Simulation summary

DD-PBE0 on HSE06 geometries run on tetragonal GeO2, germanium–oxygen divacancy (Va_Ge–Va_O), charge -1, spin 1/2, about Cs symmetry, nucleus: Ge with 6 O at 1.87 to 1.90 Å, 1.9 Å from the atom with the most spin finished: ⁷³Ge quadrupolar coupling constant = 13.5 MHz, atomic spin population (Voronoi partitioning) = -0.008 electrons